{"compound": "triclinic C₁₀H₁₀N₄O₂S₂", "space_group": "No. 2", "method": "r²SCAN+rVV10", "mean Bader basin volume (C) [Å³]": 9.5, "mean Bader basin volume (H) [Å³]": 5.9, "mean Bader basin volume (O) [Å³]": 17.2, "mean Bader basin volume (N) [Å³]": 12.3, "mean Bader basin volume (S) [Å³]": 26.0}
{"compound": "tetragonal La₂MgPd₄As₃", "space_group": "No. 115", "method": "DFT-r2SCAN", "mean Bader basin volume (La) [Å³]": 21.8, "mean Bader basin volume (Mg) [Å³]": 6.4, "mean Bader basin volume (Pd) [Å³]": 21.2, "mean Bader basin volume (As) [Å³]": 21.1}
{"compound": "tetragonal YRuGe", "space_group": "No. 139", "method": "DFT-r2SCAN", "mean Bader basin volume (Y) [Å³]": 16.3, "mean Bader basin volume (Ru) [Å³]": 18.3, "mean Bader basin volume (Ge) [Å³]": 24.8}
{"compound": "tetragonal Mg₃HfIn₄", "space_group": "No. 139", "method": "DFT-r2SCAN", "mean Bader basin volume (Mg) [Å³]": 7.4, "mean Bader basin volume (Hf) [Å³]": 21.7, "mean Bader basin volume (In) [Å³]": 32.9}
{"compound": "BaAg4Si2", "space_group": "Cmmm", "method": "DFT-r2SCAN", "mean Bader basin volume (Ba) [Å³]": 24.5, "mean Bader basin volume (Ag) [Å³]": 19.8, "mean Bader basin volume (Si) [Å³]": 19.9}
{"compound": "monoclinic ordered Rb₁.₅Li₀.₅PaS₃", "space_group": "No. 12", "method": "r²SCAN+rVV10", "mean Bader basin volume (Rb) [Å³]": 27.5, "mean Bader basin volume (Li) [Å³]": 4.4, "mean Bader basin volume (Pa) [Å³]": 20.5, "mean Bader basin volume (S) [Å³]": 34.0}
{"compound": "hexagonal W₂Rh₃Ir₃", "space_group": "No. 187", "method": "DFT-r2SCAN", "mean Bader basin volume (W) [Å³]": 12.5, "mean Bader basin volume (Rh) [Å³]": 14.0, "mean Bader basin volume (Ir) [Å³]": 15.7}
{"compound": "monoclinic Mo₂O₄(SO₄)", "space_group": "No. 4", "method": "r²SCAN+U", "mean Bader basin volume (Mo) [Å³]": 9.9, "mean Bader basin volume (S) [Å³]": 3.5, "mean Bader basin volume (O) [Å³]": 15.5}
{"compound": "hexagonal CrCoAs", "space_group": "No. 189", "method": "DFT-r2SCAN", "mean Bader basin volume (Cr) [Å³]": 10.7, "mean Bader basin volume (Co) [Å³]": 11.9, "mean Bader basin volume (As) [Å³]": 17.3}
{"compound": "orthorhombic Cs₂LiPO₄", "space_group": "No. 36", "method": "DFT-r2SCAN", "mean Bader basin volume (Cs) [Å³]": 33.5, "mean Bader basin volume (Li) [Å³]": 3.1, "mean Bader basin volume (P) [Å³]": 2.9, "mean Bader basin volume (O) [Å³]": 17.2}
{"compound": "monoclinic Mg₇Zn₂In₂", "space_group": "No. 12", "method": "DFT-r2SCAN", "mean Bader basin volume (Mg) [Å³]": 10.0, "mean Bader basin volume (Zn) [Å³]": 43.2, "mean Bader basin volume (In) [Å³]": 38.4}
{"compound": "monoclinic Sr₂CeCu₂S₅", "space_group": "No. 12", "method": "DFT-r2SCAN", "mean Bader basin volume (Sr) [Å³]": 18.8, "mean Bader basin volume (Ce) [Å³]": 18.0, "mean Bader basin volume (Cu) [Å³]": 13.2, "mean Bader basin volume (S) [Å³]": 27.4}
{"compound": "rhombohedral Rb₄PaNp₃Te₈", "space_group": "No. 166", "method": "r²SCAN+rVV10", "mean Bader basin volume (Rb) [Å³]": 29.7, "mean Bader basin volume (Pa) [Å³]": 24.5, "mean Bader basin volume (Np) [Å³]": 24.4, "mean Bader basin volume (Te) [Å³]": 49.6}
{"compound": "monoclinic Y₅Ru", "space_group": "No. 12", "method": "DFT-r2SCAN", "mean Bader basin volume (Y) [Å³]": 27.1, "mean Bader basin volume (Ru) [Å³]": 37.9}
{"compound": "rhombohedral Mg₄PtSi₂", "space_group": "No. 166", "method": "DFT-r2SCAN", "mean Bader basin volume (Mg) [Å³]": 7.1, "mean Bader basin volume (Pt) [Å³]": 36.6, "mean Bader basin volume (Si) [Å³]": 38.1}
{"compound": "triclinic Fe₇Ni₅P₄", "space_group": "No. 1", "method": "DFT-r2SCAN", "mean Bader basin volume (Fe) [Å³]": 10.3, "mean Bader basin volume (Ni) [Å³]": 10.5, "mean Bader basin volume (P) [Å³]": 13.2}